Calculated properties

pair of neutral Li and Ge atoms in vacuum, lowest electronic state found, head-on collision, by centre-of-mass energy by scalar-relativistic PBE0 (remark: not checked against measurements) → minimum interatomic separation R_min in a collision at 1000 eV 0.2718 Å, minimum interatomic separation R_min in a collision at 3000 eV 0.1616 Å
pair of neutral He and Ga atoms in vacuum, lowest electronic state found, head-on collision, by centre-of-mass energy by scalar-relativistic ωB97M-V (remark: not checked against measurements) → minimum interatomic separation R_min in a collision at 1000 eV 0.2273 Å, minimum interatomic separation R_min in a collision at 3000 eV 0.128 Å
pair of neutral H and I atoms in vacuum, lowest electronic state found, head-on collision, by centre-of-mass energy by scalar-relativistic PBE0 (remark: not checked against measurements) → minimum interatomic separation R_min in a collision at 1 eV 1.160 Å, minimum interatomic separation R_min in a collision at 3 eV 1.099 Å, minimum interatomic separation R_min in a collision at 10 eV 0.965 Å, minimum interatomic separation R_min in a collision at 30 eV 0.781 Å, minimum interatomic separation R_min in a collision at 100 eV 0.544 Å, minimum interatomic separation R_min in a collision at 300 eV 0.3614 Å
an isolated pair of neutral Ge and Ru atoms, lowest electronic state found, head-on collision, by centre-of-mass energy by scalar-relativistic LDA (remark: not checked against measurements) → minimum interatomic separation R_min in a collision at 1 eV 1.658 Å, minimum interatomic separation R_min in a collision at 3 eV 1.610 Å, minimum interatomic separation R_min in a collision at 10 eV 1.491 Å, minimum interatomic separation R_min in a collision at 30 eV 1.319 Å, minimum interatomic separation R_min in a collision at 100 eV 1.083 Å, minimum interatomic separation R_min in a collision at 300 eV 0.850 Å
pair of neutral S and Pt atoms in vacuum, lowest electronic state found, head-on collision, by centre-of-mass energy by scalar-relativistic ωB97M-V (remark: not checked against measurements; lacks spin-orbit coupling, which matters here) → minimum interatomic separation R_min in a collision at 1 eV 1.627 Å, minimum interatomic separation R_min in a collision at 3 eV 1.574 Å, minimum interatomic separation R_min in a collision at 10 eV 1.455 Å, minimum interatomic separation R_min in a collision at 30 eV 1.282 Å, minimum interatomic separation R_min in a collision at 100 eV 1.049 Å
pair of neutral O and Se atoms in vacuum, lowest electronic state found, head-on collision, by centre-of-mass energy by scalar-relativistic MP2 (remark: not checked against measurements) → minimum interatomic separation R_min in a collision at 1 eV 1.281 Å, minimum interatomic separation R_min in a collision at 3 eV 1.243 Å, minimum interatomic separation R_min in a collision at 10 eV 1.153 Å, minimum interatomic separation R_min in a collision at 30 eV 1.018 Å, minimum interatomic separation R_min in a collision at 100 eV 0.824 Å, minimum interatomic separation R_min in a collision at 300 eV 0.613 Å
an isolated pair of neutral Be and Ba atoms, lowest electronic state found, head-on collision, by centre-of-mass energy by scalar-relativistic MP2 (remark: not checked against measurements) → minimum interatomic separation R_min in a collision at 1 eV 2.540 Å, minimum interatomic separation R_min in a collision at 30 eV 1.196 Å, minimum interatomic separation R_min in a collision at 100 eV 0.861 Å, minimum interatomic separation R_min in a collision at 300 eV 0.606 Å, minimum interatomic separation R_min in a collision at 1000 eV 0.3849 Å, minimum interatomic separation R_min in a collision at 3000 eV 0.2387 Å
pair of neutral H and S atoms in vacuum, lowest electronic state found, head-on collision, by centre-of-mass energy by scalar-relativistic r²SCAN (remark: not checked against measurements) → minimum interatomic separation R_min in a collision at 1 eV 0.936 Å, minimum interatomic separation R_min in a collision at 3 eV 0.885 Å, minimum interatomic separation R_min in a collision at 10 eV 0.774 Å, minimum interatomic separation R_min in a collision at 30 eV 0.618 Å, minimum interatomic separation R_min in a collision at 100 eV 0.4106 Å, minimum interatomic separation R_min in a collision at 300 eV 0.2359 Å
pair of neutral Mn and Br atoms in vacuum, lowest electronic state found, head-on collision, by centre-of-mass energy by scalar-relativistic MP2 (remark: not checked against measurements; less sure, as one determinant describes the pair poorly) → minimum interatomic separation R_min in a collision at 1 eV 1.783 Å, minimum interatomic separation R_min in a collision at 3 eV 1.698 Å, minimum interatomic separation R_min in a collision at 100 eV 1.019 Å
an isolated pair of neutral F and Cd atoms, lowest electronic state found, head-on collision, by centre-of-mass energy by scalar-relativistic LDA (remark: not checked against measurements) → minimum interatomic separation R_min in a collision at 1000 eV 0.4756 Å, minimum interatomic separation R_min in a collision at 3000 eV 0.3099 Å
pair of neutral Cs and Os atoms in vacuum, lowest electronic state found, head-on collision, by centre-of-mass energy by scalar-relativistic ωB97M-V (remark: not checked against measurements; lacks spin-orbit coupling, which matters here) → minimum interatomic separation R_min in a collision at 1 eV 2.149 Å, minimum interatomic separation R_min in a collision at 3 eV 1.988 Å, minimum interatomic separation R_min in a collision at 10 eV 1.773 Å, minimum interatomic separation R_min in a collision at 30 eV 1.547 Å, minimum interatomic separation R_min in a collision at 100 eV 1.272 Å
an isolated pair of neutral H and Re atoms, lowest electronic state found, head-on collision, by centre-of-mass energy by scalar-relativistic ωB97M-V (remark: not checked against measurements; lacks spin-orbit coupling, which matters here) → minimum interatomic separation R_min in a collision at 1 eV 1.194 Å, minimum interatomic separation R_min in a collision at 3 eV 1.114 Å, minimum interatomic separation R_min in a collision at 10 eV 0.956 Å, minimum interatomic separation R_min in a collision at 30 eV 0.763 Å, minimum interatomic separation R_min in a collision at 100 eV 0.546 Å
pair of neutral Zn and Te atoms in vacuum, lowest electronic state found, head-on collision, by centre-of-mass energy by scalar-relativistic r²SCAN (remark: not checked against measurements) → minimum interatomic separation R_min in a collision at 1 eV 1.919 Å, minimum interatomic separation R_min in a collision at 3 eV 1.804 Å, minimum interatomic separation R_min in a collision at 10 eV 1.601 Å, minimum interatomic separation R_min in a collision at 30 eV 1.370 Å, minimum interatomic separation R_min in a collision at 100 eV 1.105 Å, minimum interatomic separation R_min in a collision at 300 eV 0.881 Å
pair of neutral H and Ba atoms in vacuum, lowest electronic state found, head-on collision, by centre-of-mass energy by scalar-relativistic r²SCAN (remark: not checked against measurements) → minimum interatomic separation R_min in a collision at 1 eV 1.444 Å, minimum interatomic separation R_min in a collision at 3 eV 1.322 Å, minimum interatomic separation R_min in a collision at 10 eV 1.094 Å, minimum interatomic separation R_min in a collision at 30 eV 0.846 Å, minimum interatomic separation R_min in a collision at 100 eV 0.582 Å, minimum interatomic separation R_min in a collision at 300 eV 0.3745 Å
pair of neutral H and Mn atoms in vacuum, lowest electronic state found, head-on collision, by centre-of-mass energy by scalar-relativistic ωB97M-V (remark: not checked against measurements) → minimum interatomic separation R_min in a collision at 1 eV 1.119 Å, minimum interatomic separation R_min in a collision at 3 eV 1.017 Å, minimum interatomic separation R_min in a collision at 10 eV 0.833 Å, minimum interatomic separation R_min in a collision at 30 eV 0.630 Å, minimum interatomic separation R_min in a collision at 100 eV 0.4314 Å, minimum interatomic separation R_min in a collision at 300 eV 0.2827 Å
pair of neutral Cr and Ta atoms in vacuum, lowest electronic state found, head-on collision, by centre-of-mass energy by scalar-relativistic MP2 (remark: not checked against measurements) → minimum interatomic separation R_min in a collision at 300 eV 0.829 Å, minimum interatomic separation R_min in a collision at 1000 eV 0.625 Å, minimum interatomic separation R_min in a collision at 3000 eV 0.4517 Å